| compound | case | theory | remark | bulk energy of the parent phase with respect to monoclinic P21/c bulk [meV per cation] |
|---|---|---|---|---|
| free-standing (100) slab of tetragonal (P42/nmc) Hf0.5Zr0.5O2 with 8 cation layers | indexed on a 3.6 × 3.6 × 5.2 Å cell, Hf and Zr in alternate planes, in-plane lattice relaxed, with areas as cut, bare | HSE06 on r²SCAN+rVV10 geometries | not checked against measurements | 124.3 |